Calculated properties

interstitial C near the polar-face SiO2/4H-SiC interfaces, model 3, a-SiO2/4H-SiC(000-1) (C face), interface 2, 0.6 Å into the a-SiO2, q = +2: 1 C + 1 O neighbours, q = -2: 1 C + 1 H + 1 O + 1 Si neighbours | HSE06 (remark: one site in one model; one charge is only metastable; includes a wider rearrangement of the stack; a charge may be bound only by the small cell; this method missed its lab check) | defect level (0/-1) above E_V of 4H-SiC 3.72 eV | thermodynamic charge-transition level ε(0/-1) below the conduction-band minimum of 4H-SiC -0.59 eV | (0/-1) charge transition level above the a-SiO2 VBM 6.34 eV | thermodynamic transition level (0/-1), energy below the conduction band minimum of amorphous SiO2 1.13 eV